According to r2SCAN+rVV10, NbPbSe2 [P-6m2, no. 187] has a density of 7.85 g/cm³, an energy above competing phases of -17 meV/atom, a cohesive energy of 4.66 eV/atom and a states at Fermi level of 0.45 per eV per atom.

At the r2SCAN+rVV10 level, Cl4InKTl2 [Fmm2, no. 42] shows a density of 5.38 g/cm³ and a cohesive energy of 3.10 eV/atom.

According to r²SCAN, NiPaTe [P4/nmm, no. 129] has a density of 9.37 g/cm³, an energy above competing phases of 206 meV/atom, a cohesive energy of 4.96 eV/atom and a states at Fermi level of 0.47 per eV per atom.

At the r²SCAN level, Ca2H6Os [P-3m1, no. 164] shows a density of 4.86 g/cm³ and a cohesive energy of 3.48 eV/atom.